Computed values

PBEsol run on SiC (silicon carbide) in No. 216, compression ∥ [110], all other σij = 0 finished: compressive load per unit instantaneous area at 12% axial shortening = 74.4 GPa
PBEsol ΔSCF on r2SCAN+rVV10 geometries run on clean (100) surface of TiN, Cl atom (bonded to W, and to Ti of the surface; Cl-W 2.41 Å, Cl-surface Ti 2.43 Å; one of 2 alike) of intact adsorbed WOCl4, surface coverage 0.86 nm⁻² (remark: not checked against measurements) finished: ΔBE(Cl 2p3/2) vs. Cl bonded to W in WOCl4(g) (adsorbate-free surface work function Φ added) = -3.78 eV